At the MVS level, a (010) film of TiCoAl4 (about 10 Å thick (on the ordered crystal's own axes), with Pt for the outermost Al) shows a density of states within about 0.2 eV of the Fermi energy of 0.675 states/eV per atom.
At the HSE06 hybrid DFT level, a slab model of the (100) surface of Co1 Ge2 (around 7 angstroms thick, outermost cobalt swapped out for nickel) shows a density of states within about 0.2 eV of the Fermi energy of 0.361 states/eV per atom.
At the optB88-vdW level, Cu1 Nb2 Ti1 (P4mm) shows a density of states within about 0.2 eV of the Fermi energy of 0.968 states/eV per atom and a mean Fermi velocity ⟨vF⟩ of 3.284 10⁵ m/s.
At the r2SCAN+D3(BJ)-ATM level, TaNbWSi6 (Fmm2) shows a density of states within about 0.2 eV of the Fermi energy of 0.243 states/eV per atom.
At the DFT (PBEsol) level, the (112̄0) face of Al2 C2 Ta1 Ti3 (P3m1) (6.1 Å thick film) shows a density of states within about 0.2 eV of the Fermi energy of 0.641 states/eV per atom.
According to r2SCAN meta-GGA, the (100) face of As2 Cr1 (C2/m) (3.8 Å thick film) has a density of states within about 0.2 eV of the Fermi energy of 0.564 states/eV per atom, a spin polarization near EF of 37.06 % and a max. atomic spin moment ms of 2.785 μB.
According to r2SCAN+D3(BJ), the (112̄0) face of C1 Hf2 Zn1 (R3̄m) (6.5 Å thick film) has a density of states within about 0.2 eV of the Fermi energy of 0.644 states/eV per atom.
At the PBEsol+SOC level, a slab model of the (001) surface of Cr2 S4 Zr1 (thickness t ≈ 11 Å (ordered-cell indices), O substitution at the outermost S sites) shows a density of states within about 0.2 eV of the Fermi energy of 0.363 states/eV per atom, a max. atomic spin moment ms of 2.669 μB and a maximum magnitude of the site-projected orbital moment of 0.015 μB.
According to r2SCAN meta-GGA, the (110) face of Ag1 Pd1 Sc2 (Fm3̄m) (4.7 Å thick film) has a density of states within about 0.2 eV of the Fermi energy of 0.920 states/eV per atom.
According to GAM, the (100) face of Al5 Ni3 Ru2 (Cmmm) (8.1 Å thick film) has a density of states within about 0.2 eV of the Fermi energy of 0.695 states/eV per atom.
At the HISS level, the (100) surface of Ti3Au4Al (I4/mmm) (8.8 Å film) shows a density of states within about 0.2 eV of the Fermi energy of 0.342 states/eV per atom, a spin polarization near EF of -4.39 % and a max. atomic spin moment ms of 1.553 μB.
At the DFT-LDA level, the (001) face of Fe1 Ge1 Hf1 (I4/mmm) (19.7 Å thick film) shows a density of states within about 0.2 eV of the Fermi energy of 0.749 states/eV per atom, a spin polarization near EF of -0.53 % and a max. atomic spin moment ms of 1.860 μB.